* LaYCu3 (Cmcm): DFT-r2SCAN mean Bader basin volume V_Bader of La 22.5 Å3, mean Bader basin volume V_Bader of Y 18.2 Å3, mean Bader basin volume V_Bader of Cu 21.5 Å3